crystal  space group  system  functional  remark  cell volume per atom [A^3/atom]
Ba2OsBiO6  R-3  -  r²SCAN+rVV10  not the ground state  15.2
Sn₃Pb₃C₄Ge₂  Cm  -  HSE06 hybrid DFT  -  20.7
ordered PbSnSeTe₀.₅S₀.₅  Cm  -  vdW-DF2  -  33.6
BeZn₃Te₄  P-43m  -  DFT (PBEsol)  -  26.4
MgCd3Te3S  Cm  -  HSEsol  -  31.0
FeIr₃  P4/mmm  under biaxial strain of +2.4% in the (110) plane  PET-OMat-S (machine-learned potential)  -  14.4
Hf₄SnPbAs₆  I-42m  -  HSE06 hybrid DFT  -  20.3
Ga₂AlAs₃  P3m1  at a pressure of 2 GPa  r2SCAN meta-GGA  -  22.2
VMoPd  P4/nmm  -  r2SCAN meta-GGA  -  14.6
Bi₇Sb  R3m  -  DFT (PBEsol)  -  34.1
Rh2CuGe  Fm-3m  -  HSEsol+SOC  -  12.6
Sn₂O₃ (ditin trioxide)  C2/m  under biaxial strain of -2% in the (001) plane  HSE06+D3(BJ)  -  14.7